First-principles data

Calculations on solongoite Ca2[B3O4(OH)4]Cl with r2SCAN yield a splitting of the top two valence bands of 0.00 eV.